At the CCSD(T)//ωB97X-D3(BJ) level, RhH(acac)(OH) formation from Rh(acac) and H2O via gas-phase oxidative addition (acac: acetylacetonate) (remark: the same calculation in ωB97M-V missed its lab check on activation energies; a ground state's spin is unsure; its basis overbinds saddles with such heavy atoms, so the barrier is probably too low) shows an activation enthalpy at 298 K (from separated reactants, singlet path) of -26.2 kJ/mol.
At the r2SCAN+rVV10 level, the reaction [C2H3O2]* + Ru(acac)2(CO)2 → [C2H3O2]Ru(acac)2(CO)* + CO (Ru(acac)2(CO)2 = bis(acetylacetonato)dicarbonylruthenium) at a full inhibitor layer of acetic acid (bound by AcOH + OH* → C2H3O2* + H2O; 3.4 per nm²) on amorphous SiO2 film surface with an areal OH density of 4.1/nm² (1.45 nm² of surface per supercell) (remark: not checked against measurements; an unconfirmed saddle; one patch of a glass that a learned potential made; the slab has a lower form) shows a transition-state energy (relative to the separated reactants) of 1.35 eV.
At the PBEsol on r2SCAN geometries level, the coherent (10-12) twin boundary in Be (P6_3/mmc, hexagonal) (remark: not checked against measurements) shows a fault energy of 703 mJ/m².
At the rev-vdW-DF2 level, the band of the symmetric Si-C stretch of CH3 bonded to Si (one mode per cell) at the reacting site after the step O-H* + SiMe3(NMe2) → O-SiMe3* + HNMe2 on HfO2(-111) (monoclinic, hydroxylated, terminal OH 2.3/nm², bridging OH 2.3/nm²) (computational cell 1.3 nm² in area) (remark: not checked against measurements; the product may have lower forms) shows an infrared intensity (per cell, field normal to the surface) of 0.1 km/mol.